First-principles data

Compound; Case; Theory; Result
initially bare GaN(101̄0) surface at HCl coverage of 6.1 nm⁻²; lateral cell area of 0.99 nm²; RPBE//r2SCAN+rVV10; vacuum-level shift ΔE_vac from the unmodified surface, with the slab-interior potential as reference 1.69 eV
clean Mo(110) surface; "reaction C6H17N2Si* + H2 → SiMe2(NMe2)2 + H* at a full inhibitor layer of bis(dimethylamino)dimethylsilane (bound by SiMe2(NMe2)2 → SiC6H17N2* + ½ H2; 2.0 per nm²), lateral cell area: 1.54 nm²"; r2SCAN+rVV10; "TS imaginary frequency (lower bound) 983 cm-1; zero-point energy of the transition state less that of the separated reactants 0.10 eV"